Compound & Symmetry & Case & Functional & Remark & Result \\
\hline
LiAgAl$_{2}$Se$_{4}$ & I-4 & neutral missing aluminum atom (v$_\text{Al}$) (site 2 of 2), 32-atom cell & MS0 & - & net magnetic moment of the simulation cell (spin only) 2.999 Bohr magnetons; max. atomic spin moment m$_{s}$ 0.334 Bohr magnetons \\
LaBiO$_{2}$Te & I4mm & neutral missing lanthanum atom (v$_\text{La}$), 25-atom cell & GGA-PBEsol & doubtful & net magnetic moment of the simulation cell (spin only) 0.120 Bohr magnetons \\
ordered Cs$_{0.5}$K$_{0.5}$CdSb & P-3m1 & neutral missing antimony atom (v$_\text{Sb}$), 24-atom cell & HLE17 & doubtful: the moment doesn't fit the electron count, so bands are partly filled on this k-mesh & net magnetic moment of the simulation cell (spin only) 0.829 Bohr magnetons; max. atomic spin moment m$_{s}$ 0.036 Bohr magnetons \\
Mg$_{6}$CoNiO$_{8}$ & P4/mmm & neutral missing oxygen atom (v$_\text{O}$) (next to 5 Mg and 1 Ni), 32-atom cell & r2SCAN meta-GGA & doubtful: the moment doesn't fit the electron count, so bands are partly filled on this k-mesh & net magnetic moment of the simulation cell (spin only) 9.73 Bohr magnetons; max. atomic spin moment m$_{s}$ 2.632 Bohr magnetons \\
Zr$_{3}$GeO$_{8}$ & I-42m & cadmium substituting for germanium (Cd$_\text{Ge}$), 1 in 4 & r2SCAN+rVV10 & - & net magnetic moment of the simulation cell (spin only) 2 Bohr magnetons; max. atomic spin moment m$_{s}$ 0.261 Bohr magnetons \\
Na$_{3}$AlF$_{6}$ & P2$_{1}$/c & neutral missing sodium atom (v$_\text{Na}$) (8-fold site), 40-atom cell & r2SCAN+D3(BJ)-ATM & - & net magnetic moment of the simulation cell (spin only) 1 Bohr magnetons; max. atomic spin moment m$_{s}$ 0.110 Bohr magnetons \\
SrVO$_{3}$ & P2$_{1}$/m & niobium substituting for vanadium (Nb$_\text{V}$), 1 in 6 & r2SCAN+D3(BJ) & - & net magnetic moment of the simulation cell (spin only) 6 Bohr magnetons; max. atomic spin moment m$_{s}$ 1.022 Bohr magnetons \\
γ-Mg$_{2}$SiO$_{4}$ & - & cobalt substituting for silicon (Co$_\text{Si}$), 1 in 8 & r2SCAN meta-GGA & - & net magnetic moment of the simulation cell (spin only) 5 Bohr magnetons; max. atomic spin moment m$_{s}$ 3.132 Bohr magnetons \\
Mg$_{3}$V$_{2}$O$_{8}$ & Cmce & antimony substituting for magnesium (Sb$_\text{Mg}$) (site 2 of 2), 1 in 6 & EV93 & - & net magnetic moment of the simulation cell (spin only) 0.989 Bohr magnetons; max. atomic spin moment m$_{s}$ 0.482 Bohr magnetons \\
rutile TiO$_{2}$ & P4$_{2}$/mnm & strontium substituting for titanium (Sr$_\text{Ti}$), 1 in 16 & r2SCAN meta-GGA & doubtful: the moment doesn't fit the electron count, so bands are partly filled on this k-mesh & net magnetic moment of the simulation cell (spin only) 0.913 Bohr magnetons; max. atomic spin moment m$_{s}$ 0.700 Bohr magnetons \\
ε-InSe & P-6m2 & aluminum substituting for selenium (Al$_\text{Se}$) (site 1 of 2), 1 in 16 & DFT-LDA & doubtful: the moment doesn't fit the electron count, so bands are partly filled on this k-mesh & net magnetic moment of the simulation cell (spin only) 0.557 Bohr magnetons; max. atomic spin moment m$_{s}$ 0.182 Bohr magnetons \\
HfTaFe$_{4}$ & F-43m & aluminum substituting for iron (Al$_\text{Fe}$), 1 in 16 & r2SCAN+rVV10 & doubtful & net magnetic moment of the simulation cell (spin only) 26.46 Bohr magnetons \\
AsOF & Pna2$_{1}$ & tin substituting for arsenic (Sn$_\text{As}$), 1 in 8 & rev-vdW-DF2 & - & net magnetic moment of the simulation cell (spin only) 1.002 Bohr magnetons; max. atomic spin moment m$_{s}$ 0.440 Bohr magnetons \\
beta-Si$_{3}$N$_{4}$ & P6$_{3}$/m & niobium substituting for silicon (Nb$_\text{Si}$), 16.7% Nb & r2SCAN-L & doubtful & net magnetic moment of the simulation cell (spin only) 0.250 Bohr magnetons \\
hexagonal K$_{3}$Bi & P6$_{3}$/mmc & tellurium substituting for bismuth (Te$_\text{Bi}$), 1 in 6 & GGA-PBEsol & doubtful & net magnetic moment of the simulation cell (spin only) 0.249 Bohr magnetons; max. atomic spin moment m$_{s}$ 0.007 Bohr magnetons \\
ThNAt & P4/nmm & neutral missing nitrogen atom (v$_\text{N}$), 24-atom cell & TASK & - & net magnetic moment of the simulation cell (spin only) 1 Bohr magnetons; max. atomic spin moment m$_{s}$ 0.135 Bohr magnetons \\
Ca$_{4}$IrO$_{6}$ & R-3c & antimony substituting for calcium (Sb$_\text{Ca}$) (8-fold site), 1 in 16 & GGA-PBEsol & - & net magnetic moment of the simulation cell (spin only) 2.994 Bohr magnetons; max. atomic spin moment m$_{s}$ 0.377 Bohr magnetons \\
sodalite-type Ca$_{4}$Al$_{6}$O$_{13}$ & - & titanium substituting for aluminum (Ti$_\text{Al}$), 1 in 12 & PBEsol+SOC & - & net magnetic moment of the simulation cell (spin only) 0.921 Bohr magnetons; max. atomic spin moment m$_{s}$ 0.666 Bohr magnetons; maximum on-site orbital magnetic moment (absolute value) 0.031 Bohr magnetons \\
ordered Mg$_{0.25}$Cd$_{0.75}$Se$_{0.5}$Te$_{0.5}$ & Cmm2 & antimony substituting for cadmium (Sb$_\text{Cd}$) (site 1 of 2), 1 in 12 & PBEsol+SOC & doubtful: the moment doesn't fit the electron count, so bands are partly filled on this k-mesh & net magnetic moment of the simulation cell (spin only) 0.837 Bohr magnetons; max. atomic spin moment m$_{s}$ 0.191 Bohr magnetons; maximum on-site orbital magnetic moment (absolute value) 0.025 Bohr magnetons \\
ZrSnS$_{3}$Se & P3m1 & tantalum substituting for zirconium (Ta$_\text{Zr}$) (site 2 of 2), 1 in 6 & vdW-DF-C09 & doubtful & net magnetic moment of the simulation cell (spin only) 0.185 Bohr magnetons; max. atomic spin moment m$_{s}$ 0.060 Bohr magnetons \\
ordered W$_{0.25}$Mo$_{0.75}$ & Fm-3m & iron substituting for molybdenum (Fe$_\text{Mo}$) (next to 8 Mo), 1 in 24 & SCAN+rVV10 & doubtful: the moment doesn't fit the electron count, so bands are partly filled on this k-mesh & net magnetic moment of the simulation cell (spin only) 3.047 Bohr magnetons; max. atomic spin moment m$_{s}$ 2.985 Bohr magnetons \\
NiNbO$_{4}$ & I4$_{1}$md & neutral missing niobium atom (v$_\text{Nb}$), 36-atom cell & r2SCAN+rVV10 & - & net magnetic moment of the simulation cell (spin only) 7 Bohr magnetons; max. atomic spin moment m$_{s}$ 1.035 Bohr magnetons \\
ordered In$_{0.5}$Ga$_{0.5}$S & P6$_{3}$mc & neutral missing gallium atom (v$_\text{Ga}$), 32-atom cell & DFT-LDA & doubtful & net magnetic moment of the simulation cell (spin only) 0.231 Bohr magnetons; max. atomic spin moment m$_{s}$ 0.033 Bohr magnetons \\
CaY2Se4 & P2/m & As substituting for Se (4-fold site), 1 in 16 & GGA-PBEsol & - & net magnetic moment of the simulation cell (spin only) 1 Bohr magnetons; max. atomic spin moment m$_{s}$ 0.413 Bohr magnetons \\
BaMnP$_{2}$Se$_{8}$ & P-3 & antimony substituting for phosphorus (Sb$_\text{P}$), 1 in 6 & HLE17 & - & net magnetic moment of the simulation cell (spin only) 9.002 Bohr magnetons; max. atomic spin moment m$_{s}$ 3.900 Bohr magnetons \\
K$_{2}$NaAg$_{3}$C$_{6}$N$_{6}$ & P-31m & neutral missing nitrogen atom (v$_\text{N}$), 36-atom cell & r2SCAN meta-GGA & - & net magnetic moment of the simulation cell (spin only) 3 Bohr magnetons \\
CuInAl$_{4}$O$_{8}$ & F-43m & neutral fluorine at an interstitial site (F$_\text{i}$), 28-atom cell & TASK & - & net magnetic moment of the simulation cell (spin only) 1 Bohr magnetons; max. atomic spin moment m$_{s}$ 0.538 Bohr magnetons \\
TiMnO$_{4}$ & P2$_{1}$/c & phosphorus substituting for oxygen (P$_\text{O}$) (next to 1 Mn and 2 Ti), 1 in 24 & AM05 & - & net magnetic moment of the simulation cell (spin only) 1 Bohr magnetons; max. atomic spin moment m$_{s}$ 3.524 Bohr magnetons \\
Cs2SeS2 & Cmc21 & Cl substituting for S, 1 in 12 & r2SCAN+D3(BJ) & - & net magnetic moment of the simulation cell (spin only) 1 Bohr magnetons; max. atomic spin moment m$_{s}$ 0.250 Bohr magnetons \\
Cd5ZnS2Se4 & P31m & neutral S-on-Cd antisite (next to 1 S and 3 Se), 36-atom cell & GGA-PBEsol & - & net magnetic moment of the simulation cell (spin only) 1.998 Bohr magnetons; max. atomic spin moment m$_{s}$ 0.539 Bohr magnetons \\
Cs$_{2}$K$_{2}$HgSb$_{2}$ & R-3m & thallium substituting for mercury (Tl$_\text{Hg}$), 1 in 4 & BEEF-vdW & - & net magnetic moment of the simulation cell (spin only) 0.926 Bohr magnetons; max. atomic spin moment m$_{s}$ 0.063 Bohr magnetons \\
orthorhombic Ba2SiO4 & Pnma & Sc substituting for Ba (20-fold site), 1 in 8 & r2SCAN meta-GGA & - & net magnetic moment of the simulation cell (spin only) 0.999 Bohr magnetons \\